Calculated properties

- Sr4ZnIn [#123], uniaxial [001] strain of -2.4%: GGA-PBEsol (remark: without LO-TO splitting) top zone-centre optical mode 118 cm-1
- SrCaIr2Fe2Ge4 [#21]: GGA-PBEsol (remark: doubtful: it relaxed to a cell whose proportions differ from the given one's by over 8%) volume per atom 17.4 Å^3/atom
- Sn3S2Se4 [#8]: r²SCAN directionally averaged hole effective mass (harmonic mean) 0.474 mₑ
- BaGaAl [#129]: MACE-MPA-0 (machine-learned potential) volume per atom 28.6 Å^3/atom